Calculated properties

InTaTe₄ (space group No. 13)
functional: r²SCAN+D3(BJ)-ATM
D(E) averaged from about 0.4 eV below to about 0.4 eV above EF: 0.382 states/eV per atom

Ti₄ZnInP₂ (space group No. 187)
functional: PBEsol
cell volume per atom: 16.9 Å^3/atom